Computed values

Task: estimate the transition-state theory with Eckart tunneling on ωB97M-V//ωB97X-D3(BJ) result for the gas-phase protolysis Pt(CH3)(cod)I + HI → Pt(cod)I2 + CH4 (cod: 1,5-cyclooctadiene) (remark: this method missed its lab check on rates).
Answer: log10 of the reaction probability per collision (100 °C, high-pressure limit) -13.1, log10 of the reaction probability per collision (200 °C, high-pressure limit) -11.4, log10 of the reaction probability per collision (300 °C, high-pressure limit) -10.3 and log10 of the reaction probability per collision (400 °C, high-pressure limit) -9.5